Crystal  Symmetry  System  Theory  Result
Fe5Co4  I4/mmm  u: 6.2, double counting: fixed, bands: r2scan, kelvin: 600  r2SCAN+DMFT at 600 K with U = 6.2 eV and a fixed double counting, paramagnetic, with an assumed rate for phonons  paramagnetic ρ_DMFT(600 K) 79 μΩ cm; S(600 K) from paramagnetic DMFT -6 μV K⁻¹
Ag2MgSiTe4  I-4  -  r2SCANh, of the electrons alone, at long wavelengths  refractive index anisotropy (Δn) 0.032; refractive index (RI) 2.689
Li4FeSbTe2O12  P1  -  r²SCAN  atomic volume 10.1 Å³ per atom
SnGeO4  Cmmm  -  r²SCAN  BTE-calculated LTC along the a axis at room temperature using r2SCAN 35.41 W/m·K; κ_lat,b (300 K, BTE, r2SCAN) 25.78 W/m·K; lattice thermal conductivity κ_L in the c direction at room temperature from the phonon BTE with the r2SCAN functional 38.52 W/m·K; phonon mean free path at 50% cumulative lattice thermal conductivity at room temperature (BTE, r2SCAN) 67.5 nm; lattice contribution to the thermal conductivity at room temperature (directional average, single isotope per element, r2SCAN + BTE) 34.54 W/m·K; four-phonon contribution to the total scattering rate of heat-carrying phonons at room temperature (BTE, r2SCAN) 4.0 %